First-principles data

We ran N12 on In₅AlAs₆ in P3m1, trigonal ([11̄00] axis strained uniaxially by -2.25%) and found that its energy relative to the unstrained cell is 3.270 meV/atom and its uniaxial stress, positive in tension is -1.731 GPa.
We ran r²SCAN on AgHg₂InS₄ in I4̄2m, tetragonal and found that its volume is 25.3 Å³/atom.
We ran r²SCAN+D3(BJ) on AuCuIn₂Se₄ in I4̄, tetragonal and found that its volume is 25.6 Å³/atom.
We ran PBEsol on NiAuTe in F4̄3m, cubic and found that its elastic constant C44 is 9.00 GPa, its Poisson's ratio (Hill average) is 0.454, its longitudinal speed of sound in a polycrystal is 3.434 km/s, its transverse speed of sound in a polycrystal is 0.999 km/s and its elastic Debye temperature is 128.2 K.
When In₃Al₄P₄As₃ in R3m, rhombohedral is calculated with PBEsol (remark: without LO-TO splitting), the highest zone-center phonon frequency is 441 cm-1.
When Cs₃TaSe₂Po₂ in Fmm2, orthorhombic is calculated with PBEsol (remark: without LO-TO splitting), the highest zone-center phonon frequency is 282 cm-1.
We ran r²SCAN on CsNaMg₂As₂ in P4mm, tetragonal (remark: doubtful) and found that its mean electronic relative permittivity is 6.198 and its long-wavelength refractive index (mean over directions) is 2.490.
We ran HSE06+D3 on In₂TeSe in Cm, monoclinic ([010] axis strained uniaxially by +2%) and found that its volume is 31.3 Å³/atom.
We ran HISS+SOC on Ba2P in Fm-3m and found that its elastic constant C44 is 9.77 GPa, its Poisson's ratio (Hill average) is 0.303, its longitudinal speed of sound in a polycrystal is 3.378 km/s, its transverse speed of sound in a polycrystal is 1.794 km/s and its elastic Debye temperature is 178.5 K.
We ran WC on CaCuO2 in P4/mmm and found that its density of states within about 0.2 eV of the Fermi level is 0.175 states/eV per atom and its mean Fermi velocity is 6.725 10⁵ m/s.
We ran r²SCAN on PtAu₂ in Cmcm, orthorhombic and found that its volume is 16.8 Å³/atom.
When MnAg₂AuS₄ in I4̄2m, tetragonal is calculated with r²SCAN+SOC, the net magnetic moment is 0.26 μB/atom.